WSi2 (tungsten disilicide) (#139), Bi substituting for W; r²SCAN; Bader charge of Bi 0.37 e; magnetic moment of Bi 0 μB; relaxation volume 19.5 Å³; shortest Bi-Si distance 2.78 Å; shortest Bi-W distance 3.21 Å
intermediate in the aqueous cleavage of the Si-O bond of Si(CH3)3-OH (a cluster model of a low-k organosilicate) by water (helped by H3PO4), 3 further explicit waters, etchant at 1 mol/L, associative path; at this point: adduct; ωB97M-V/SMD//B3LYP-D4; Si-O Wiberg bond order (bond to the leaving group) 0.29; intrinsic atomic orbital charge on the central Si 1.51 e; intrinsic atomic orbital charge on the leaving O -0.72 e